Computed values

| Formula | Case | Functional | Remark | Principal ²⁷Al hyperfine value (smallest in size) [MHz] | Principal ²⁷Al hyperfine value (middle in size) [MHz] | Principal ²⁷Al hyperfine value (largest in size) [MHz] |
|---|---|---|---|---|---|---|
| alpha-Al₂O₃ | aluminum-site vacancy, charge -2, spin 1/2, about C1 symmetry, nucleus: Al with 6 O at 1.86 to 1.94 Å, 1.89 Å from the atom with the most spin | HSE06 | the isotropic part lacks core polarization | -17.3 | -20.5 | -20.8 |
| AlN | native nitrogen interstitial, charge -2, spin 1/2, about Cs symmetry, nucleus: Al with 5 N at 1.90 to 1.99 Å, 1.9 Å from the atom with the most spin, mean of 2 alike | HSE06 | this charge is never the stable one; the isotropic part lacks core polarization | -31.0 | -36.3 | -38.2 |